DFT results

Crystal	Symmetry	Method	Percent change of axes for 1 percent of volume (a)	Percent change of axes for 1 percent of volume (b)	Percent change of axes for 1 percent of volume (c)
CaPdIn	Pnma, orthorhombic	DFT (r2SCAN)	0.46	0.32	0.22